monoclinic CuSc6Zn3 in P21/m by r²SCAN => 3d-projected local density of states at the Fermi level per eV per scandium atom 1.02, 3d-projected local density of states at the Fermi level per eV per copper atom 0.072, 3d-projected local density of states at the Fermi level per eV per zinc atom 0.023
Co3RhGa4 in Pmmm by r²SCAN => 3d-projected local density of states at the Fermi level per eV per cobalt atom 0.46, 4d-projected local density of states at the Fermi level per eV per rhodium atom 0.30, 4s-projected local density of states at the Fermi level per eV per gallium atom 0.014, 4p-projected local density of states at the Fermi level per eV per gallium atom 0.12
hexagonal AuGa3Sr2 in P-6m2 by r²SCAN => 4d-projected local density of states at the Fermi level per eV per strontium atom 0.56, 5d-projected local density of states at the Fermi level per eV per gold atom 0.15, 4s-projected local density of states at the Fermi level per eV per gallium atom 0.018, 4p-projected local density of states at the Fermi level per eV per gallium atom 0.74
hexagonal Ca2IrZn3 in P63/mmc by r²SCAN => 3d-projected local density of states at the Fermi level per eV per calcium atom 0.57, 5d-projected local density of states at the Fermi level per eV per iridium atom 0.59, 3d-projected local density of states at the Fermi level per eV per zinc atom 0.012